crystal, symmetry, case, functional, remark, energy of formation [eV/atom], expt.
Ti2CdSi, I4/mmm, -, DFT (PBE), doubtful: it includes the strain energy of another functional's geometry, -0.22, -
tetragonal As3 Hf1 Se1 Zr1, #99, -, DFT-LDA, -, -0.99, -
trigonal Re2 S1 Se3, #156, -, DFT-LDA, doubtful: it includes the strain energy of another functional's geometry, -0.22, -
orthorhombic Cd3 Se4 Sn1, #65, -, DFT (PBEsol), -, -0.47, -
hexagonal Bi1 Nb1 Se4, #187, -, optB88-vdW, -, -0.34, -
MgSnSb2, Ima2, -, PBE+D3, -, -0.08, -
Pb1 Se2 Si1 Te1, -, atomically thin sheet, DFT-LDA, doubtful: it includes the strain energy of another functional's geometry, -0.08, -
tetragonal As1 Cu1 Te2, #115, -, SevenNet-0 (machine-learned potential), -, -0.02, -
rhombohedral C1 Hf3 N4 Zr2, #160, -, MACE-MPA-0 (machine-learned potential), -, -1.65, -
tetragonal F6 Mg2 Rb1 Tl1, #123, -, DFT (PBEsol), -, -3.06, -
trigonal Al1 B3 N2 P2, #156, -, rSCAN, doubtful: it includes the strain energy of another functional's geometry, -0.55, -
cubic germanium monotelluride, -, -, DFT-LDA, -, -0.09, GeTe (R3m): formation enthalpy = -33.4 kJ/mol (298 K)